crystal	space group	system	theory	remark	result	experiment
Mg1 Rh4 Sr1	F-43m, #216	neutral strontium monovacancy, 24 atoms per supercell	HSE03	-	electronic density of states near the Fermi level (within about 0.4 eV) 0.563 states/eV per atom	-
Hf2 S4 Se1 Te3 V2	-	sheet	rVV10	-	electronic density of states near the Fermi level (within about 0.4 eV) 0.576 states/eV per atom; spin polarization near EF 69.92 %; maximum spin magnetic moment on a single atom 1.323 μ_B	-
Ca1 Se2 Y1	P4/mmm, #123	sulfur atom occupying a selenium lattice site (next to 4 Ca and 2 Y), doped with 25% sulfur	HISS	-	electronic density of states near the Fermi level (within about 0.4 eV) 0.253 states/eV per atom	-
C2 P1 Se1 Ti4	P-6m2, #187	silicon atom occupying a carbon lattice site, 1 of 8 replaced	DFT (PBEsol)	-	electronic density of states near the Fermi level (within about 0.4 eV) 0.434 states/eV per atom	-
C1 Si5	P-3m1, #164	neutral carbon monovacancy, 36 atoms per supercell	DFT (LDA)	-	electronic density of states near the Fermi level (within about 0.4 eV) 0.174 states/eV per atom	-
Cs2Lu2Bi2S	I4/mmm	-	DFT (PBEsol)	-	electronic density of states near the Fermi level (within about 0.4 eV) 0.275 states/eV per atom	-
TaWN	P4/nmm	Sb substituting for Ta, 1 in 8	DFT (PBEsol)	-	electronic density of states near the Fermi level (within about 0.4 eV) 0.278 states/eV per atom	-
cubic Laves phase uranium dialuminide	-	-	DFT (r2SCAN)	-	electronic density of states near the Fermi level (within about 0.4 eV) 1.496 states/eV per atom; spin polarization near EF 58.66 %; maximum spin magnetic moment on a single atom 2.408 μ_B	-
Ag2 La4 O1	I4/mmm, #139	neutral hydrogen interstitial, 35 atoms per supercell	hybrid DFT (HSE06)	-	electronic density of states near the Fermi level (within about 0.4 eV) 0.659 states/eV per atom	-
C2 Ga1 Zr4	Cmcm, #63	-	r2SCAN+SOC	-	electronic density of states near the Fermi level (within about 0.4 eV) 0.469 states/eV per atom	-
La4 Pd4 Sn3 Zn1	Pm, #6	-	DFT (r2SCAN)	-	electronic density of states near the Fermi level (within about 0.4 eV) 0.563 states/eV per atom; VRH shear modulus G 24.79 GPa; Hill Young's modulus EH 67.14 GPa; LaPdZn–LaPdSn mixing energy (Pnma endmembers as reference) 9.257 meV atom⁻¹; Hill-averaged Poisson ratio 0.354; longitudinal sound velocity vl (polycrystalline) 3.675 km/s	-
Sc4SnS3	Cmmm	-	DFT (LDA)	-	electronic density of states near the Fermi level (within about 0.4 eV) 0.477 states/eV per atom	-
Mo1 S4 V1	-	arsenic atom occupying a sulfur lattice site (next to 2 Mo and 1 V) in a sheet, 1 of 24 replaced	DFT (r2SCAN)	-	electronic density of states near the Fermi level (within about 0.4 eV) 0.512 states/eV per atom	-
Hf1 P4 Sb4 Sc1 Zr6	Cm, #8	-	r2SCAN+SOC	-	electronic density of states near the Fermi level (within about 0.4 eV) 0.368 states/eV per atom	-
Ge2BiGaTe5	R3m	neutral Ge-on-Bi antisite, 36-atom cell	r2SCAN+rVV10	doubtful	electronic density of states near the Fermi level (within about 0.4 eV) 0.301 states/eV per atom	-
Ba1 P2 Pd2	Cmme, #67	nickel atom occupying a palladium lattice site (4-fold site), 1 of 12 replaced	vdW-DF	-	electronic density of states near the Fermi level (within about 0.4 eV) 0.529 states/eV per atom	-
K3ScTa2O9	P-3m1	Zr substituting for Ta, 1 in 6	hybrid DFT (HSE06)	-	electronic density of states near the Fermi level (within about 0.4 eV) 0.481 states/eV per atom	-
V7 Zn1	R-3m, #166	-	vdW-DF3-opt2	-	electronic density of states near the Fermi level (within about 0.4 eV) 1.213 states/eV per atom	-
Mg12Zn2In3Ga	P-6	-	DFT (r2SCAN)	-	electronic density of states near the Fermi level (within about 0.4 eV) 0.361 states/eV per atom; Mg6ZnGa2–Mg6ZnIn2 mixing energy (P-62m endmembers as reference) 0.657 meV atom⁻¹	-
C3 N2 Zr5	R-3m, #166	neutral nitrogen monovacancy, 40 atoms per supercell	DFT (r2SCAN)	-	electronic density of states near the Fermi level (within about 0.4 eV) 0.212 states/eV per atom	-
Co2 Np1	Fd-3m, #227	-	DFT (r2SCAN)	doubtful	electronic density of states near the Fermi level (within about 0.4 eV) 1.617 states/eV per atom; spin polarization near EF 60.70 %; maximum spin magnetic moment on a single atom 3.573 μ_B	ordered moment = 0.5 μB (cubic Laves phase (MgCu2 type), for Np, neutron diffraction or Mössbauer)
Al1 Cu1 Ir1 Ti1	F-43m, #216	neutral copper monovacancy, 32 atoms per supercell	hybrid DFT (HSE06)	-	electronic density of states near the Fermi level (within about 0.4 eV) 0.570 states/eV per atom	-
Ga1 N1 Sc3	Pm-3m, #221	neutral nitrogen antisite on the gallium site, 35 atoms per supercell	hybrid DFT (HSE06)	-	electronic density of states near the Fermi level (within about 0.4 eV) 0.452 states/eV per atom	-
Au1 Cu2 Sn1	Amm2, #38	lithium atom occupying a copper lattice site (site 2 of 3), doped with 25% lithium	SCAN	-	electronic density of states near the Fermi level (within about 0.4 eV) 0.259 states/eV per atom	-
K2NiF4-type Sr2VO4	-	-	BEEF-vdW	-	electronic density of states near the Fermi level (within about 0.4 eV) 0.292 states/eV per atom; spin polarization near EF 78.76 %; maximum spin magnetic moment on a single atom 0.805 μ_B	-
2H-tantalum disulphide	P63/mmc, #194	tin atom occupying a sulfur lattice site, doped with 2.78% tin	r2SCAN+D3(BJ)	doubtful: the cells may differ in a second way, such as a distortion that only some of them made, so their differences needn't come from the stated change	electronic density of states near the Fermi level (within about 0.4 eV) 0.482 states/eV per atom	-
MgLaZn2In	I-4m2	neutral Mg-on-Zn antisite, 25-atom cell	DFT (PBEsol)	-	electronic density of states near the Fermi level (within about 0.4 eV) 0.581 states/eV per atom	-
Au2 Ca1 Mg4	P42/mnm, #136	-	DFT (r2SCAN)	-	electronic density of states near the Fermi level (within about 0.4 eV) 0.382 states/eV per atom	-
C1 N2 Nb3	R32, #155	-	hybrid DFT (HSE06)	-	electronic density of states near the Fermi level (within about 0.4 eV) 0.295 states/eV per atom	-
Al1 La9 Sn2	P4/mmm, #123	neutral aluminum antisite on the tin site, 24 atoms per supercell	DFT (r2SCAN)	-	electronic density of states near the Fermi level (within about 0.4 eV) 1.143 states/eV per atom	-
Au6 La5 Sr1	C2/m, #12	platinum atom occupying a gold lattice site (next to 6 Au, 6 La and 2 Sr), 1 of 18 replaced	r2SCAN+rVV10	-	electronic density of states near the Fermi level (within about 0.4 eV) 0.753 states/eV per atom	-
Ag1 Pt5 Zn6	Cmmm, #65	neutral platinum monovacancy (site 1 of 3), 36 atoms per supercell	BEEF-vdW	-	electronic density of states near the Fermi level (within about 0.4 eV) 0.251 states/eV per atom	-